First-principles data

We ran DFT (r2SCAN) on Sc2InN3 (space group No. 164) and found that its theoretical minimum direct band gap is 2.541 eV.